DFT results

[PBE] Mg2TiGeO6 [R3]: volume = 10 Å³ per atom
[PBE] trigonal Sc₂InN₃ [P-3m1, #164], (10-10) surface, d_slab = 11.3 Å: mean distance to the nearest neighbour = 2.135 Å, distance between the film's outermost nuclei = 10.16 Å, shortest distance between two atoms = 1.999 Å
[PBEsol+D3(BJ)] In4GaSb5 [Imm2]: volume = 33 Å³ per atom
[PBE] hexagonal Li₂MgPb [P6₃/mmc, #194], (0001) surface, d_slab = 8.6 Å (remark: doubtful: the k-mesh, or the interpolation on it, may be too coarse): work function = 2.8 eV
[r2SCAN+D3(BJ)] GaN, (110) film, about 10 Å thick, with Al for the outermost Ga: electron affinity = 3.5 eV
[TPSS] monoclinic GaAl₅P₂As₄ [Cm, #8], (010) surface, d_slab = 18.0 Å (remark: doubtful: it includes the strain energy of another functional's geometry): surface energy = 0.8 J/m²
[PBE+D3(BJ)] trigonal TiSn₂Se₆ [P-3m1, #164], neutral Sn on the Ti site, supercell size: 36 atoms, reference: pure elements: formation energy = 2.2 eV
[PBEsol] m-HfO₂, (010) surface, d_slab = 7.8 Å: ionization energy = 3.7 eV
[PBE] chalcopyrite-type LiPN₂, neutral N on the P site, 32-atom simulation cell: mean outward shift of the defect site's first shell of neighbours = -0.145 Å, largest shift of a host atom = 0.149 Å
[PBE] SnSi2Ge3 [Imm2], neutral Ge vacancy (next to 2 Ge and 2 Si), 30-atom cell, from the pure elements: formation energy = 2.7 eV
[PBEsol] Pb2SeTe [P-1], neutral Pb-on-Se antisite, 32-atom cell: net spin moment of the cell = 0.087 μB, largest spin moment on one atom = 0.012 μB
[PBEsol] tetragonal Mg₃Zn₂O₅ [I4/mmm, #139], (110) surface, d_slab = 4.2 Å: mean distance to the nearest neighbour = 2.101 Å, distance between the film's outermost nuclei = 2.258 Å, shortest distance between two atoms = 2.096 Å